the vapor-phase elimination of atomic H from CF3COOH to give CF3CO2 (parent molecule: trifluoroacetic acid) was studied in CCSD(T)//ωB97X-D3(BJ) (remark: not checked against measurements), where its bond dissociation energy at 0 K equals 4.82 eV.
the vapor-phase elimination of atomic Cl from CCl2Br2 to give CClBr2 was studied in CCSD(T)//ωB97X-D3(BJ) (remark: not checked against measurements), where its bond dissociation energy at 0 K equals 2.89 eV.
Within r²SCAN-D4//ωB97X-D3(BJ), the gas-phase dissociation Fe(allyl)2 → Fe(allyl) + allyl (remark: not checked against measurements; a ground state's spin is unsure) is found to have a bond dissociation energy at 0 K of 3.42 eV.
Within PBE0-D3(BJ)//ωB97X-D3(BJ), the vapor-phase elimination of atomic H from NH2I to give NHI (remark: not checked against measurements) is found to have a bond dissociation energy at 0 K of 3.88 eV.
the gas-phase dissociation ZnH(SiH3) → Zn(SiH3) + H was studied in PBE0-D3(BJ)//ωB97X-D3(BJ) (remark: not checked against measurements), where its bond dissociation energy at 0 K equals 3.07 eV.
the gas-phase dissociation NHtBu → NtBu + H (parent molecule: tert-butylaminyl radical) was studied in r²SCAN-D4//ωB97X-D3(BJ) (remark: not checked against measurements), where its bond dissociation energy at 0 K equals 3.58 eV.
Within r²SCAN-D4//ωB97X-D3(BJ), the vapor-phase elimination of atomic F from (COF)2 to give OCFCO (parent molecule: oxalyl fluoride) (remark: not checked against measurements) is found to have a bond dissociation energy at 0 K of 4.85 eV.
the gas-phase dissociation Ni(MeCp)F → NiF + MeCp was studied in ωB97M-V//ωB97X-D3(BJ) (remark: not checked against measurements), where its bond dissociation energy at 0 K equals 3.49 eV.
the gas-phase dissociation ReO3Me → ReO3 + CH3 was studied in B2GP-PLYP-D3(BJ)//ωB97X-D3(BJ) (remark: not checked against measurements), where its bond dissociation energy at 0 K equals 3.54 eV.
the gas-phase dissociation GaMe(hfac) → Ga(hfac) + CH3 (hfac: hexafluoroacetylacetonato) was studied in B2GP-PLYP-D3(BJ)//ωB97X-D3(BJ) (remark: not checked against measurements), where its bond dissociation energy at 0 K equals 1.32 eV.
cleavage of the AlF(OH)–OH bond in gas-phase AlF(OH)2 was studied in PBE0-D3(BJ)//ωB97X-D3(BJ) (remark: not checked against measurements), where its bond dissociation energy at 0 K equals 5.23 eV.
the gas-phase dissociation Mg(NH2)(OtBu) → Mg(NH2) + OtBu was studied in B2GP-PLYP-D3(BJ)//ωB97X-D3(BJ) (remark: not checked against measurements), where its bond dissociation energy at 0 K equals 4.23 eV.
the gas-phase dissociation ZrEtCl2 → ZrCl2 + C2H5 was studied in r²SCAN-D4//ωB97X-D3(BJ) (remark: not checked against measurements), where its bond dissociation energy at 0 K equals 2.85 eV.
the gas-phase dissociation TiCl(NH2)2 → TiCl(NH2) + NH2 was studied in ωB97M-V//ωB97X-D3(BJ) (remark: not checked against measurements), where its bond dissociation energy at 0 K equals 3.97 eV.
the vapor-phase elimination of atomic Cl from MoCl(CO) to give Mo(CO) was studied in ωB97M-V//ωB97X-D3(BJ) (remark: not checked against measurements), where its bond dissociation energy at 0 K equals 4.90 eV.
the gas-phase dissociation GaCl3(OMe2) → GaCl3 + Me2O was studied in B2GP-PLYP-D3(BJ)//ωB97X-D3(BJ) (remark: not checked against measurements), where its bond dissociation energy at 0 K equals 1.12 eV.
Within B2GP-PLYP-D3(BJ)//ωB97X-D3(BJ), the gas-phase dissociation SiMe3(CH2Ph) → SiMe2(CH2Ph) + CH3 (remark: not checked against measurements) is found to have a bond dissociation energy at 0 K of 3.84 eV.
the gas-phase dissociation GaH3(PMe3) → GaH3 + PMe3 was studied in CCSD(T)//ωB97X-D3(BJ) (remark: not checked against measurements), where its bond dissociation energy at 0 K equals 1.00 eV.
the gas-phase dissociation AlMe3(OMe2) → AlMe3 + Me2O was studied in r²SCAN-D4//ωB97X-D3(BJ) (remark: not checked against measurements), where its bond dissociation energy at 0 K equals 0.84 eV.
Within PBE0-D3(BJ)//ωB97X-D3(BJ), cleavage of the Ru(CO)2–PF3 bond in gas-phase Ru(CO)2(PF3) (remark: not checked against measurements) is found to have a bond dissociation energy at 0 K of 1.64 eV.
the gas-phase dissociation SnH2(tBu) → SnH(tBu) + H was studied in PBE0-D3(BJ)//ωB97X-D3(BJ) (remark: not checked against measurements), where its bond dissociation energy at 0 K equals 2.05 eV.
Within PBE0-D3(BJ)//ωB97X-D3(BJ), the gas-phase dissociation MoH2Cl3 → MoH2Cl2 + Cl (remark: not checked against measurements) is found to have a bond dissociation energy at 0 K of 3.31 eV.
cleavage of the Co(CO)–NO bond in gas-phase Co(CO)(NO) was studied in ωB97M-V//ωB97X-D3(BJ) (remark: not checked against measurements; spin-contaminated), where its bond dissociation energy at 0 K equals 1.89 eV.
cleavage of the SnCl2–AsH3 bond in gas-phase SnCl2(AsH3) was studied in r²SCAN-D4//ωB97X-D3(BJ) (remark: not checked against measurements), where its bond dissociation energy at 0 K equals 0.35 eV.